[Stillinger-Weber (force field)] ordered Cd0.25Zn0.75Se0.5Te0.5 (Cm): lowest optical phonon frequency at Γ (imaginary shown as negative) = 71.08 1/cm
[SevenNet-l3i5 (machine-learned potential)] IrRh3P8 (P1): formation energy = -0.69 eV atom⁻¹
[r2SCAN meta-GGA] Au7Ag2In2 (C2/m), neutral Au vacancy (11-fold site), 33-atom cell: mean density of states in a window of roughly ±0.4 eV centred on EF = 0.297 states/eV per atom
[r2SCAN meta-GGA] MgAg2Cu, thin (110)-oriented layer, thickness ~11 Å, Li replacing the outermost Ag atoms: work function Φ = 3.65 eV
[BLYP] Fe8N, thin (101)-oriented layer, ~8 Å thick: work function Φ = 4.52 eV
[r2SCAN meta-GGA] Pd8TaIn7 (Fd-3m), pair in the far arrangement: shortest Ta–Ta distance = 5.654 Å
[GGA-PBEsol] Sc2SnO2 (I4/mmm): formation energy = -2.56 eV atom⁻¹
[r2SCAN meta-GGA] InGa2Al3As6 (Pmm2), neutral arsenic vacancy defect (v_As) (next to 2 Ga and 2 In), supercell size: 24 atoms: mean outward relaxation of the nearest neighbours around the defect = -0.210 Å, max. displacement of host atoms = 0.519 Å
[PET-MAD-S 1.6 (machine-learned potential)] CaAuMgZnGa (C2): elastic Debye temperature θD = 210.1 K
[r2SCAN meta-GGA] Fe2PtNi (R-3m), (11-20) slab, film 7.8 angstroms in thickness: magnetic moment = 1.82 μB/atom
[LAK] Sn3PtS8 (R-3m), freestanding sheet, 2 layers thick: VBM depth below vacuum = 6.89 eV
[r2SCAN meta-GGA] Mg5VRh6 (Cmmm), (010) slab, film 6.5 angstroms in thickness: mean density of states in a window of roughly ±0.2 eV centred on EF = 0.551 states/eV per atom
[DFT-LDA] CaMgAl4 (F-43m), neutral Al vacancy, 48-atom cell: mean density of states in a window of roughly ±0.4 eV centred on EF = 0.524 states/eV per atom
[HSE06 hybrid DFT] Au3GeSb (P-1), (010) slab, film 6.2 angstroms in thickness: mean density of states in a window of roughly ±0.2 eV centred on EF = 0.319 states/eV per atom
[DFT-LDA] Ba2RuIrGa6 (Fm-3m): mean density of states in a window of roughly ±0.4 eV centred on EF = 0.385 states/eV per atom
[HSE06 hybrid DFT] BN (F-43m), Ga substituting for B, 1 in 27: theoretical largest Eg near the Fermi energy = 5.636 eV, theoretical HOMO-LUMO gap = 5.636 eV; vs measured: undoped BN (zincblende, F-43m): band gap 6.4 eV (300 K)
[r²SCAN+rVV10] TaMo3Se6Te2 (P3m1), molybdenum-site scandium (Sc_Mo) (site 2 of 3), sublattice concentration 1/9 (remark: doubtful): total spin magnetic moment of the cell = 2.02 μB
[r²SCAN+SOC] SrPt4Ge12 (Im-3), Si substituting for Ge, 1 in 24 (remark: doubtful: it includes the strain energy of another functional's geometry): ΔE_sub = -0.05 eV
[DFT-LDA] WPt2Cu (P4/mmm), (110) surface, 3.9 Å film (remark: doubtful: it includes the strain energy of another functional's geometry): γ_surf = 2.75 J m⁻²
[PET-OMat-S (machine-learned potential)] V2CrCo (P4/mmm): volume per atom = 12.1 Å³/atom
[GGA-PBEsol] SrMg2Ag4 (I4/mmm), (100) surface, 3.6 Å film: work function Φ = 4.30 eV
[GGA-PBEsol] ZrIr2In (P4/mmm), zirconium-site yttrium (Y_Zr), sublattice concentration 1/8: ΔE_sub = -0.08 eV
[r2SCAN meta-GGA] Nb3SnS6 (P6322), niobium-site vanadium (site 2 of 2), sublattice concentration 1/12: ΔE_sub = 0.83 eV
[vdW-DF-cx] HfMoN (P4/nmm): mean density of states in a window of roughly ±0.4 eV centred on EF = 0.415 states/eV per atom
[DFT-LDA] PbMnBr4 (P2/m), sheet, 1 layer: electron affinity χ = 4.20 eV
[HLE17] SiO2 (P6322), silicon-site iridium (Ir_Si), sublattice concentration 1/12: total spin magnetic moment of the cell = 1 μB, largest atomic spin magnetic moment = 0.658 μB
[r2SCAN meta-GGA] Hf6AuAs2 (P-62m), (10-10) slab, film 12.8 angstroms in thickness: nearest-neighbor distance averaged over all atoms = 2.766 Å, geometric slab thickness excluding atomic radii = 11.24 Å, shortest interatomic contact = 2.695 Å
[TM] Zr4GaGe7 (C2): mean density of states in a window of roughly ±0.4 eV centred on EF = 0.238 states/eV per atom
[r2SCAN meta-GGA] Ti2Te3 (C2/m): formation energy = -0.82 eV atom⁻¹
[r2SCAN meta-GGA] zircon GdVO4, oxygen-site hydrogen (H_O), sublattice concentration 1/24: theoretical largest Eg near the Fermi energy = 2.784 eV, theoretical HOMO-LUMO gap = 0.443 eV
[PET-MAD-S 1.6 (machine-learned potential)] ordered Mo1.5W0.5Sb3 (Cm): polycrystalline transverse sound velocity = 2.474 km/s, elastic Debye temperature θD = 294.5 K
[r²SCAN+SOC] PtCu2 (I41/amd), (101) slab, film 10.9 angstroms in thickness: mean density of states in a window of roughly ±0.2 eV centred on EF = 0.538 states/eV per atom